DFT results

formula & symmetry & functional & result \\
\hline
TiOSCl$_6$ & P-1, #2 & r²SCAN+U+rVV10 & n(Cl 3p) per atom summed over filled states 5.3; VBM-referenced center of mass of the occupied Cl 3p partial DOS -1.73 eV \\
Na$_2$MnGeO$_4$ & Pc, #7 & r²SCAN+U & n(Mn 3d) per atom summed over filled states 5.2; VBM-referenced center of mass of the occupied Mn 3d partial DOS -1.80 eV; n(Ge 4s) per atom summed over filled states 0.5; VBM-referenced center of mass of the occupied Ge 4s partial DOS -7.29 eV; n(Ge 4p) per atom summed over filled states 1.0; VBM-referenced center of mass of the occupied Ge 4p partial DOS -4.45 eV \\
Sr4Pd4Si & P42/n & r2SCAN meta-GGA & n(Pd 4d) per atom summed over filled states 9.6; occupied Pd 4d band centre relative to E$_F$ -2.99 eV; n(Si 3p) per atom summed over filled states 3.1; occupied Si 3p band centre relative to E$_F$ -3.23 eV \\
NiTiTe$_2$ (nickel titanium telluride) & Cmce, #64 & r²SCAN+rVV10 & n(Ni 3d) per atom summed over filled states 8.9; occupied Ni 3d band centre relative to E$_F$ -2.10 eV; n(Ti 3d) per atom summed over filled states 2.9; occupied Ti 3d band centre relative to E$_F$ -2.16 eV; n(Te 5s) per atom summed over filled states 1.8; occupied Te 5s band centre relative to E$_F$ -11.67 eV \\
Ba$_3$SnI$_2$ (barium tin iodide) & C2/m, #12 & r²SCAN+rVV10 & n(I 5p) per atom summed over filled states 5.7; VBM-referenced center of mass of the occupied I 5p partial DOS -4.73 eV \\
Ca$_2$Cu$_3$AgSn$_4$ intermetallic & P-4m2, #115 & r2SCAN meta-GGA & n(Sn 5p) per atom summed over filled states 3.4; occupied Sn 5p band centre relative to E$_F$ -2.75 eV \\
CrNi$_3$ intermetallic & I4/mmm, #139 & r2SCAN meta-GGA & n(Cr 3d) per atom summed over filled states 5.1; occupied Cr 3d band centre relative to E$_F$ -2.34 eV; n(Ni 3d) per atom summed over filled states 8.8; occupied Ni 3d band centre relative to E$_F$ -2.11 eV \\
CsRbCdI$_4$ (cesium rubidium cadmium iodide) & P2$_1$/m, #11 & r²SCAN+rVV10 & n(I 5p) per atom summed over filled states 5.6; VBM-referenced center of mass of the occupied I 5p partial DOS -1.14 eV \\
AgGa$_2$ intermetallic & P-3m1, #164 & r2SCAN meta-GGA & n(Ag 4d) per atom summed over filled states 9.7; occupied Ag 4d band centre relative to E$_F$ -5.41 eV; n(Ga 4s) per atom summed over filled states 1.2; occupied Ga 4s band centre relative to E$_F$ -5.82 eV; n(Ga 4p) per atom summed over filled states 2.0; occupied Ga 4p band centre relative to E$_F$ -4.13 eV \\
SbOF$_3$ & P2$_1$2$_1$2$_1$, #19 & r2SCAN meta-GGA & n(F 2p) per atom summed over filled states 5.6; VBM-referenced center of mass of the occupied F 2p partial DOS -2.52 eV \\
Tl$_2$NpBr$_2$Cl$_4$ & C2/m, #12 & r²SCAN+U & n(Tl 6s) per atom summed over filled states 2.0; VBM-referenced center of mass of the occupied Tl 6s partial DOS -3.19 eV; n(Tl 6p) per atom summed over filled states 0.6; n(Np 6d) per atom summed over filled states 2.2; n(Np 5f) per atom summed over filled states 3.8; VBM-referenced center of mass of the occupied Np 5f partial DOS -0.92 eV \\
Eu$_2$GaI (europium gallium iodide) & P2$_1$/m, #11 & r²SCAN+rVV10 & n(Ga 4p) per atom summed over filled states 2.2; occupied Ga 4p band centre relative to E$_F$ -1.63 eV; n(I 5p) per atom summed over filled states 5.1; occupied I 5p band centre relative to E$_F$ -5.16 eV \\
ordered Hf$_{0.5}$Zr$_{0.5}$Cu$_3$ & Pmm2, #25 & r2SCAN meta-GGA & n(Hf 5d) per atom summed over filled states 3.4; occupied Hf 5d band centre relative to E$_F$ -2.70 eV; n(Zr 4d) per atom summed over filled states 3.4; occupied Zr 4d band centre relative to E$_F$ -2.55 eV; n(Cu 3d) per atom summed over filled states 9.7; occupied Cu 3d band centre relative to E$_F$ -3.39 eV \\
Fr2Al2Sb3 & C2/m & r²SCAN+rVV10 & n(Al 3p) per atom summed over filled states 1.9; n(Sb 5s) per atom summed over filled states 1.6; occupied Sb 5s band centre relative to E$_F$ -9.56 eV; n(Sb 5p) per atom summed over filled states 3.8; occupied Sb 5p band centre relative to E$_F$ -2.81 eV \\
Ba$_8$RhPd$_2$Ag intermetallic & P2/m, #10 & r2SCAN meta-GGA & n(Ba 5p) per atom summed over filled states 6.0; occupied Ba 5p band centre relative to E$_F$ -14.22 eV; n(Rh 4d) per atom summed over filled states 9.1; occupied Rh 4d band centre relative to E$_F$ -1.70 eV; n(Pd 4d) per atom summed over filled states 9.7; occupied Pd 4d band centre relative to E$_F$ -2.80 eV \\
C$_{14}$H$_{10}$Cl$_2$O$_2$ & P-1, #2 & r²SCAN+rVV10 & n(C 2p) per atom summed over filled states 2.7; VBM-referenced center of mass of the occupied C 2p partial DOS -4.55 eV; n(H 1s) per atom summed over filled states 0.6; VBM-referenced center of mass of the occupied H 1s partial DOS -5.50 eV; n(O 2p) per atom summed over filled states 4.7; VBM-referenced center of mass of the occupied O 2p partial DOS -3.96 eV \\
YRh$_2$Ge (yttrium rhodium germanide) & P6$_3$/mmc, #194 & r2SCAN meta-GGA & n(Y 4d) per atom summed over filled states 2.0; occupied Y 4d band centre relative to E$_F$ -2.47 eV; n(Rh 4d) per atom summed over filled states 8.4; occupied Rh 4d band centre relative to E$_F$ -2.64 eV; n(Ge 4s) per atom summed over filled states 1.3; occupied Ge 4s band centre relative to E$_F$ -9.57 eV \\
uranyl dichloride (UO$_2$Cl$_2$) & Pnma, #62 & r2SCAN meta-GGA & n(U 6d) per atom summed over filled states 1.7; VBM-referenced center of mass of the occupied U 6d partial DOS -3.07 eV; n(U 5f) per atom summed over filled states 2.7; VBM-referenced center of mass of the occupied U 5f partial DOS -1.93 eV; n(O 2p) per atom summed over filled states 4.3; VBM-referenced center of mass of the occupied O 2p partial DOS -2.88 eV \\
Pd$_6$Au$_3$Ga intermetallic & P2$_1$/m, #11 & r2SCAN meta-GGA & n(Pd 4d) per atom summed over filled states 9.4; occupied Pd 4d band centre relative to E$_F$ -2.38 eV; n(Au 5d) per atom summed over filled states 9.7; occupied Au 5d band centre relative to E$_F$ -3.95 eV; n(Ga 4s) per atom summed over filled states 1.1; occupied Ga 4s band centre relative to E$_F$ -7.08 eV \\
tungsten diarsenide (WAs$_2$) & Cmc2$_1$, #36 & r2SCAN meta-GGA & n(W 5d) per atom summed over filled states 5.2; occupied W 5d band centre relative to E$_F$ -2.99 eV; n(As 4s) per atom summed over filled states 1.6; occupied As 4s band centre relative to E$_F$ -11.88 eV; n(As 4p) per atom summed over filled states 3.4; occupied As 4p band centre relative to E$_F$ -4.42 eV \\
LaPdBi intermetallic & P6$_3$/mmc, #194 & r²SCAN+rVV10 & n(Bi 6s) per atom summed over filled states 1.6; occupied Bi 6s band centre relative to E$_F$ -11.54 eV; n(Bi 6p) per atom summed over filled states 3.6; occupied Bi 6p band centre relative to E$_F$ -3.03 eV \\
Mg$_3$Pt$_3$Al intermetallic & Cmmm, #65 & r2SCAN meta-GGA & n(Pt 5d) per atom summed over filled states 9.3; occupied Pt 5d band centre relative to E$_F$ -3.78 eV; n(Al 3p) per atom summed over filled states 2.6; occupied Al 3p band centre relative to E$_F$ -3.88 eV \\
RaGd$_2$PdO$_5$ (radium gadolinium palladium oxide) & P4/mbm, #127 & r2SCAN meta-GGA & n(O 2p) per atom summed over filled states 5.0; VBM-referenced center of mass of the occupied O 2p partial DOS -2.43 eV \\
C11H9F2N5OS & P-1 & r²SCAN+rVV10 & n(N 2p) per atom summed over filled states 3.4; VBM-referenced center of mass of the occupied N 2p partial DOS -5.59 eV; n(S 3p) per atom summed over filled states 4.4; VBM-referenced center of mass of the occupied S 3p partial DOS -1.15 eV; n(F 2p) per atom summed over filled states 5.2; VBM-referenced center of mass of the occupied F 2p partial DOS -6.44 eV \\
LaNi9Si4 & I4/mcm & r2SCAN meta-GGA & n(La 5d) per atom summed over filled states 2.4; occupied La 5d band centre relative to E$_F$ -3.16 eV; n(La 4f) per atom summed over filled states 0.2; occupied La 4f band centre relative to E$_F$ -2.17 eV; n(Ni 3d) per atom summed over filled states 8.9; occupied Ni 3d band centre relative to E$_F$ -2.23 eV \\
YNbAl$_4$ intermetallic & F-43m, #216 & r2SCAN meta-GGA & n(Y 4d) per atom summed over filled states 2.3; occupied Y 4d band centre relative to E$_F$ -2.24 eV; n(Nb 4d) per atom summed over filled states 4.4; occupied Nb 4d band centre relative to E$_F$ -1.49 eV; n(Al 3p) per atom summed over filled states 2.2; occupied Al 3p band centre relative to E$_F$ -3.70 eV \\
Sc2Ni4Pd2B & P4/mmm & r2SCAN meta-GGA & n(Sc 3d) per atom summed over filled states 1.8; occupied Sc 3d band centre relative to E$_F$ -3.08 eV; n(Ni 3d) per atom summed over filled states 8.9; occupied Ni 3d band centre relative to E$_F$ -2.37 eV; n(Pd 4d) per atom summed over filled states 9.3; occupied Pd 4d band centre relative to E$_F$ -3.78 eV \\
WNi$_{12}$Al$_3$ intermetallic & P4/mmm, #123 & r2SCAN meta-GGA & n(W 5d) per atom summed over filled states 5.0; occupied W 5d band centre relative to E$_F$ -4.19 eV; n(Ni 3d) per atom summed over filled states 8.9; occupied Ni 3d band centre relative to E$_F$ -2.21 eV; n(Al 3p) per atom summed over filled states 2.4; occupied Al 3p band centre relative to E$_F$ -4.37 eV \\
Rb$_2$H$_2$Te & C2/c, #15 & r²SCAN+rVV10 & n(Te 5p) per atom summed over filled states 5.4; VBM-referenced center of mass of the occupied Te 5p partial DOS -0.25 eV \\
C19H17N3 & P-1 & r²SCAN+rVV10 & n(C 2p) per atom summed over filled states 2.8; VBM-referenced center of mass of the occupied C 2p partial DOS -5.48 eV; n(H 1s) per atom summed over filled states 0.7; VBM-referenced center of mass of the occupied H 1s partial DOS -6.44 eV; n(N 2p) per atom summed over filled states 3.2; VBM-referenced center of mass of the occupied N 2p partial DOS -4.72 eV \\
ScPd$_7$P$_2$ (scandium palladium phosphide) & I4/mmm, #139 & r2SCAN meta-GGA & n(Sc 3d) per atom summed over filled states 1.7; occupied Sc 3d band centre relative to E$_F$ -2.95 eV; n(Pd 4d) per atom summed over filled states 9.2; occupied Pd 4d band centre relative to E$_F$ -3.58 eV; n(P 3p) per atom summed over filled states 3.5; occupied P 3p band centre relative to E$_F$ -5.46 eV \\
Sr2Mg3In2 & C2/m & r2SCAN meta-GGA & n(In 5s) per atom summed over filled states 1.7; occupied In 5s band centre relative to E$_F$ -5.43 eV; n(In 5p) per atom summed over filled states 3.5; occupied In 5p band centre relative to E$_F$ -1.67 eV \\